{"formula": "Cu3Al3SiSe8", "sg": "P-4", "xc": "LC-ωPBE", "calculated direct band gap [eV]": 7.677}